HSE06 run on Ga₂O₆Sr₃(001) surface (space group I4/mmm, #139), top layer O, then Sr, from the bulk band edges finished: E_vac − E_VBM = 5.07 eV
r2SCAN run on Ag₂S₃Te (space group Cc, #9), V_Ag⁰, site 4a at 0.0 0.28 0.46, Ag-rich finished: formation energy before relaxation = 1.18 eV
PBE0 run on β-Ga2O3 (space group C2/m), N on O's site next to Zr on Ga's site finished: (2+/1+) CTL above the VBM = 1.77 eV, (1+/0) CTL above the VBM = 2.08 eV
r2SCAN run on MoO₆Y₂(100) surface (space group P4₂/mnm, #136), top layer O, then 2 O finished: calculated surface band gap = 2.08 eV
r2SCAN with HSE06 band edges run on Li8N2Se (space group I41md), Se vacancy (remark: further charges may be stable) finished: ZPL (h⁺ capture at q = 0) = 1.63 eV, d_FC (hole capture, initial charge state 0) = 0.49 eV, ⟨ħω⟩ (h⁺ capture, initial q = 0) = 59 meV, lower-bound Huang-Rhys factor for capture of a hole by the defect with charge 0 = 8.3, classical barrier ΔE_b for non-radiative hole capture in the 0 charge state = 0.67 eV, E_em (radiative h⁺ capture, initial charge 0) = 1.14 eV
r2SCAN+U run on BaNiO₂ (space group Cmcm, #63) finished: calculated direct gap E_g^dir = 1.71 eV
r2SCAN+rVV10 run on Cl₆Hg₃S₂Zr(001) surface (space group P2₁/c, #14), top layer Hg, then SCl, from the bulk band edges finished: conduction band minimum below the vacuum level = 4.10 eV
r2SCAN+rVV10 run on TiTeS (space group P3̄m1, #164), disordered solid solution finished: enthalpy of mixing = 13.7 meV per atom, interaction parameter Ω = 0.082 eV per shared site, calculated density = 4.78 g cm⁻³, deviation from Vegard's law, (V − V_Vegard)/V_Vegard = 4.2 %